Simulation summary

We ran hybrid DFT (HSE06) on Hf on the Al site paired with Si on the Al site in theta-Al2O3 (charge +1, spin 1/2, on the Al site with 4 O at a mean 1.77 Å and the Al site with 6 O at a mean 1.93 Å, about Cs symmetry, nucleus: Al with 6 O at 1.81 to 2.00 Å, 3.05 Å from the atom with the most spin, mean of 2 alike) (remark: this charge is never the stable one; the isotropic part lacks core polarization) and found that its isotropic hyperfine parameter a for ²⁷Al is 64.4 MHz and its ²⁷Al anisotropic hyperfine constant b (A∥ = a + 2b) is 1.73 MHz. We ran hybrid DFT (HSE06) on O on the N site paired with Ti on the Al site in AlN (charge 0, spin 1, about Cs symmetry, nucleus: Al with 4 N at 1.84 to 1.90 Å, 3.16 Å from the atom with the most spin, mean of 2 alike) (remark: the isotropic part lacks core polarization) and found that its isotropic hyperfine parameter a for ²⁷Al is 12.0 MHz and its ²⁷Al anisotropic hyperfine constant b (A∥ = a + 2b) is 0.91 MHz.